DFT results

BaWTeO5F2 in P2_1/c, No. 14
functional: r²SCAN
elastic tensor component C11: 53.3 GPa
elastic tensor component C12: 29.4 GPa
elastic tensor component C13: 30.0 GPa
elastic tensor component C22: 50.3 GPa
elastic tensor component C23: 44.6 GPa
elastic tensor component C33: 123 GPa

tantalum cobalt germanide (TaCoGe) in F-43m, No. 216
functional: r²SCAN
elastic tensor component C11: 354 GPa
elastic tensor component C12: 132 GPa
elastic tensor component C44: 118 GPa

Ni-Pd-Pt compound Ni4Pd3Pt2 in C2/m, No. 12
functional: r²SCAN
elastic tensor component C11: 291 GPa
elastic tensor component C12: 163 GPa
elastic tensor component C13: 124 GPa
elastic tensor component C22: 268 GPa
elastic tensor component C23: 150 GPa
elastic tensor component C33: 314 GPa

C14H28CoN2O16P4 in P-1, No. 2
functional: r2SCAN+rVV10
elastic tensor component C24: -0.8 GPa
elastic tensor component C25: 1.5 GPa
elastic tensor component C26: 3.8 GPa
elastic tensor component C34: -8.1 GPa
elastic tensor component C35: 0.5 GPa
elastic tensor component C36: 0.6 GPa

YIr2In7 in I4/mmm
functional: r²SCAN
elastic tensor component C11: 147 GPa
elastic tensor component C12: 50.8 GPa
elastic tensor component C13: 67.0 GPa
elastic tensor component C33: 130 GPa
elastic tensor component C44: 38.9 GPa
elastic tensor component C66: 38.8 GPa

Nd2(XeF2)5(AsF6)6 in C2/m, No. 12
functional: r2SCAN+rVV10
elastic tensor component C44: 4.3 GPa
elastic tensor component C55: 11.1 GPa
elastic tensor component C66: 4.7 GPa
elastic tensor component C15: -4.4 GPa
elastic tensor component C25: 0.1 GPa
elastic tensor component C35: -1.5 GPa

congolite (Fe3B7O13Cl)
functional: r2SCAN+U
elastic tensor component C11: 284 GPa
elastic tensor component C12: 94.7 GPa
elastic tensor component C13: 85.1 GPa
elastic tensor component C33: 228 GPa
elastic tensor component C44: 85.9 GPa
elastic tensor component C14: -11.6 GPa

Zr2Te4O11Br2 in P-1, No. 2
functional: r2SCAN+rVV10
elastic tensor component C11: 111 GPa
elastic tensor component C12: 24.7 GPa
elastic tensor component C13: 30.7 GPa
elastic tensor component C22: 39.4 GPa
elastic tensor component C23: 20.0 GPa
elastic tensor component C33: 119 GPa

indium rhodium sulfide (In2RhS4) in Imma, No. 74
functional: r²SCAN
elastic tensor component C11: 122 GPa
elastic tensor component C12: 49.6 GPa
elastic tensor component C13: 60.1 GPa
elastic tensor component C22: 122 GPa
elastic tensor component C23: 64.4 GPa
elastic tensor component C33: 92.8 GPa

Ti-Ir compound TiIr2 in C2/m, No. 12
functional: r²SCAN
elastic tensor component C11: 471 GPa
elastic tensor component C12: 219 GPa
elastic tensor component C13: 159 GPa
elastic tensor component C22: 431 GPa
elastic tensor component C23: 208 GPa
elastic tensor component C33: 517 GPa

Ta-Nb-Ni compound Ta5Nb2Ni6 in R-3m, No. 166
functional: r²SCAN
elastic tensor component C11: 379 GPa
elastic tensor component C12: 155 GPa
elastic tensor component C13: 145 GPa
elastic tensor component C33: 389 GPa
elastic tensor component C44: 86.3 GPa
elastic tensor component C14: 2.4 GPa

chromium iridium fluoride (CrIrF6) in R-3, No. 148
functional: r2SCAN+U
elastic tensor component C15: -11.1 GPa

Nb-V compound Nb2V in I4/mmm, No. 139
functional: r²SCAN
elastic tensor component C11: 217 GPa
elastic tensor component C12: 113 GPa
elastic tensor component C13: 119 GPa
elastic tensor component C33: 243 GPa
elastic tensor component C44: 20.6 GPa
elastic tensor component C66: 28.6 GPa

magnesium gold antimonide (Mg2Au2Sb) in P4/mbm, No. 127
functional: r²SCAN
elastic tensor component C11: 108 GPa
elastic tensor component C12: 79.6 GPa
elastic tensor component C13: 67.8 GPa
elastic tensor component C33: 83.6 GPa
elastic tensor component C44: 32.4 GPa
elastic tensor component C66: 24.2 GPa

Mg8Rh2Cu in C2/m
functional: r²SCAN
elastic tensor component C46: 6.4 GPa

Ni5(PO4)4 in P-1, No. 2
functional: r2SCAN+U
elastic tensor component C24: 0.4 GPa
elastic tensor component C25: 5.6 GPa
elastic tensor component C26: 0.6 GPa
elastic tensor component C34: 23.6 GPa
elastic tensor component C35: -13.3 GPa
elastic tensor component C36: 13.1 GPa

calcium cobalt oxide (CaCoO3) in P-1, No. 2
functional: r2SCAN+U
elastic tensor component C45: 4.5 GPa
elastic tensor component C46: 6.3 GPa
elastic tensor component C56: 1.3 GPa

Ge3Te2Se in P-3m1, No. 164
functional: r2SCAN+rVV10
elastic tensor component C11: 120 GPa
elastic tensor component C12: 20.4 GPa
elastic tensor component C13: 37.2 GPa
elastic tensor component C33: 100 GPa
elastic tensor component C44: 69.2 GPa
elastic tensor component C14: 25.2 GPa

palladium titanium sulfide (PdTi2S4) in Fd-3m, No. 227
functional: r²SCAN
elastic tensor component C11: 134 GPa
elastic tensor component C12: 93.1 GPa
elastic tensor component C44: 38.1 GPa

silver copper sulfide (AgCuS) in Cmcm, No. 63
functional: r²SCAN
elastic tensor component C11: 120 GPa
elastic tensor component C12: 68.9 GPa
elastic tensor component C13: 29.3 GPa
elastic tensor component C22: 103 GPa
elastic tensor component C23: 22.1 GPa
elastic tensor component C33: 53.8 GPa

yttrium iridium copper silicide (Y3Ir2Cu2Si4) in Immm, No. 71
functional: r²SCAN
elastic tensor component C44: 82.9 GPa
elastic tensor component C55: 76.9 GPa
elastic tensor component C66: 106 GPa

magnesium nickel silicide (Mg2NiSi2) in C2/m, No. 12
functional: r²SCAN
elastic tensor component C46: 11.9 GPa

monoclinic NaN3
functional: r²SCAN
elastic tensor component C46: -0.2 GPa

Y6MgSi2S14 in P3, No. 143
functional: r²SCAN
elastic tensor component C11: 127 GPa
elastic tensor component C12: 40.9 GPa
elastic tensor component C13: 57.6 GPa
elastic tensor component C33: 89.3 GPa
elastic tensor component C44: 45.3 GPa
elastic tensor component C14: 1.9 GPa

NaH3Se2O6 in P21/c
functional: r²SCAN
elastic tensor component C11: 48.7 GPa
elastic tensor component C12: 15.3 GPa
elastic tensor component C13: 11.5 GPa
elastic tensor component C22: 22.4 GPa
elastic tensor component C23: 16.1 GPa
elastic tensor component C33: 54.6 GPa

titanium platinum gallium antimonide (Ti2Pt2GaSb) in I-42d, No. 122
functional: r²SCAN
elastic tensor component C11: 214 GPa
elastic tensor component C12: 123 GPa
elastic tensor component C13: 122 GPa
elastic tensor component C33: 211 GPa
elastic tensor component C44: 75.6 GPa
elastic tensor component C66: 75.5 GPa

MgCd3(SeO3)4 in P-1, No. 2
functional: r²SCAN
elastic tensor component C24: -0.4 GPa
elastic tensor component C25: 1.6 GPa
elastic tensor component C26: 4.9 GPa
elastic tensor component C34: 4.0 GPa
elastic tensor component C35: -1.2 GPa
elastic tensor component C36: 5.4 GPa

Y-Ta-Co compound YTaCo in P4/nmm, No. 129
functional: r²SCAN
elastic tensor component C11: 196 GPa
elastic tensor component C12: 93.2 GPa
elastic tensor component C13: 79.0 GPa
elastic tensor component C33: 153 GPa
elastic tensor component C44: 37.4 GPa
elastic tensor component C66: 54.6 GPa

strontium cobalt nitride (Sr8Co3N8) in C2/m, No. 12
functional: r²SCAN
elastic tensor component C11: 94.1 GPa
elastic tensor component C12: 40.3 GPa
elastic tensor component C13: 27.8 GPa
elastic tensor component C22: 145 GPa
elastic tensor component C23: 45.9 GPa
elastic tensor component C33: 108 GPa

CuSb(PO4)2 in P2_1/m, No. 11
functional: r²SCAN
elastic tensor component C46: 9.7 GPa

Li3B7O12 in P-1, No. 2
functional: r²SCAN
elastic tensor component C11: 204 GPa
elastic tensor component C12: 53.2 GPa
elastic tensor component C13: 26.0 GPa
elastic tensor component C22: 109 GPa
elastic tensor component C23: 39.3 GPa
elastic tensor component C33: 104 GPa

Ag3In2Sn2 in C2/m
functional: r²SCAN
elastic tensor component C44: 12.4 GPa
elastic tensor component C55: 12.9 GPa
elastic tensor component C66: 13.6 GPa
elastic tensor component C15: -12.1 GPa
elastic tensor component C25: -1.2 GPa
elastic tensor component C35: -9.4 GPa